Calculated properties

* alpha-strontium metasilicate: r²SCAN magnetization M 0.00 μ_B/atom
* KV4O8 (I4/m): r²SCAN mass density 4.28 g/cc, energy relative to the most stable decomposition products 12 meV/atom, E$_{coh}$ 5.87 eV per atom, D(E$_{F}$) 0.36 per eV per atom
* HfTi3 (P63/mmc), double counting: fixed, bands: r2scan, kelvin: 600: r2SCAN+DMFT at 600 K with a fixed double counting magnetic-ion share of the DMFT DOS at the gap edge where that share is smaller (0 if gapless or if a wide band sets the gap) 0.00 %
* K$_{3}$FeO$_{4}$ (potassium ferrate(V)) (Pnma): r2SCAN+U formation enthalpy -1.53 eV per atom